Computed values

trigonal Hf2TiSe3Te3 (#156), pressure: 0.5 GPa; HSE06+D3(BJ); calculated band-gap energy 0.0 eV
tetragonal MgLa2SiO6 (#87), (001) in-plane biaxial strain of +2.4%; mBEEF; calculated band-gap energy 4.4 eV
tetragonal Rb2NbSeCl5 (#107), pressure: 4 GPa; HSE06; calculated band-gap energy 2.3 eV
tetragonal CaCu4Zn2 (#139); HISS; calculated band-gap energy 0.0 eV
monoclinic Sn4TeS5 (#8); r²SCAN+rVV10; calculated band-gap energy 0.0 eV
HfV2C2 (R-3m); HSE06; calculated band-gap energy 0.0 eV
tetragonal AgCu2Al (#119); HSE06; calculated band-gap energy 0.0 eV
cubic HfRuRhIn (#216); PBEsol+DMFT; calculated band-gap energy 0.0 eV